First-principles data

hexagonal zirconium monophosphide by r2SCAN → heat of formation -1.6 eV per atom
Rb<sub>2</sub>KAs (#225) by r2SCAN+rVV10 → heat of formation -0.4 eV per atom
Ga<sub>3</sub>Al<sub>4</sub>Si<sub>3</sub>As<sub>6</sub> (#160) by r2SCAN → heat of formation -0.4 eV per atom
LiGaF<sub>4</sub> (#65) by r2SCAN → heat of formation -3.0 eV per atom
SrGaSi (#187) by r2SCAN → heat of formation -0.6 eV per atom
NaZnP (#129) by r2SCAN+rVV10 → heat of formation -0.5 eV per atom
K<sub>2</sub>NiTe<sub>4</sub> (#87) by r2SCAN+rVV10 → heat of formation -0.6 eV per atom
YRh<sub>2</sub>Pb (#225) by r2SCAN → heat of formation -0.6 eV per atom
Cs2SrTa2O7 (R-3m) by r2SCAN → heat of formation -2.8 eV per atom
LuHgSeI (#63) by r2SCAN+D4 → heat of formation -1.4 eV per atom
orthorhombic strontium dihydride by r2SCAN+rVV10 → heat of formation -0.7 eV per atom; vs experiment: formation enthalpy = -177 kJ/mol, or -0.611 eV/atom (α, PbCl2 type, 298 K)
ZnInGaSe<sub>4</sub> (#82) by r2SCAN → heat of formation -0.8 eV per atom
NaLi3WO5 (P21) by r2SCAN → heat of formation -2.3 eV per atom
SrPb<sub>2</sub>AcO<sub>6</sub> (#44) by PBE → heat of formation -1.9 eV per atom
NaCa<sub>2</sub>Rh<sub>2</sub>H<sub>9</sub> (#164) by PBEsol → heat of formation -0.5 eV per atom
BaSrBiTaO<sub>6</sub> (#4) by r2SCAN → heat of formation -2.8 eV per atom
Y<sub>2</sub>CBr<sub>2</sub> (#166) by r2SCAN+rVV10 → heat of formation -1.6 eV per atom
Sc2Ga3N5 (P3m1) by r2SCAN → heat of formation -1.1 eV per atom
TiIrBi (F-43m) by r2SCAN+D4 → heat of formation -0.6 eV per atom
SrCa<sub>3</sub>Bi<sub>4</sub> (#221) by r2SCAN → heat of formation -0.7 eV per atom
K2OsNCl5 (Pnma) by r2SCAN+rVV10 → heat of formation -1.3 eV per atom
Li4PdF2 (P3m1) by r2SCAN → heat of formation -1.9 eV per atom
GeAsSe (#166) by r2SCAN+rVV10 → heat of formation -0.2 eV per atom
Ra2LaI2Br5 (P21/m) by r2SCAN+rVV10 → heat of formation -2.3 eV per atom
Rb<sub>6</sub>HgSe<sub>4</sub> (#186) by r2SCAN+rVV10 → heat of formation -1.2 eV per atom
Li<sub>3</sub>Pd<sub>2</sub>H<sub>2</sub>F (#139) by r2SCAN → heat of formation -1.0 eV per atom
K3AuTe2 (C2/c) by r2SCAN+rVV10 → heat of formation -0.9 eV per atom
NaInSi<sub>2</sub>O<sub>6</sub> (#15) by r2SCAN+rVV10 → heat of formation -2.7 eV per atom
Lu<sub>4</sub>Ni<sub>2</sub>C<sub>4</sub>N (#25) by r2SCAN+rVV10 → heat of formation -0.8 eV per atom
WRe (#221) by r2SCAN → heat of formation 0.1 eV per atom
MgPtSn (P42/mmc) by r2SCAN → heat of formation -0.7 eV per atom
LaAuAl<sub>4</sub>Ge<sub>2</sub> (#166) by r2SCAN → heat of formation -0.5 eV per atom